DFT results

* underdense amorphous InGaZnO4 of density 5.53 g/cm³, Zn atom (bonded to 4 O; 3.24 Å from the defect) at an O vacancy holding one H (charge +1; as H on metal; the missing O was bonded to 1 In, 1 Ga and 1 Zn; nearest metals Zn at 1.9 Å, In at 2.1 Å, Ga at 2.7 Å, Zn at 3.4 Å and Zn at 3.4 Å): DFT (r2SCAN) (remark: such values missed their lab check; a learned potential made the glass; includes a lasting rearrangement of the glass) nuclear quadrupole coupling constant C_Q of ⁶⁷Zn 9.0 MHz, EFG asymmetry parameter η 0.55